Simulation summary

a free-standing (101) film of 6 cation layers cut from rutile (P42/mnm) SnO2, with 1 × (O replaced by 2 Cl) on each face per 27 Å² cell by r2SCAN+rVV10 (remark: not checked against measurements) -> surface stress along the cell's 4.75 Å edge (positive if tensile) -1.28 N/m, surface stress perpendicular to the cell's 4.75 Å edge (positive if tensile) -0.24 N/m, magnitude of the shear surface stress along the cell's 4.75 Å edge 0.00 N/m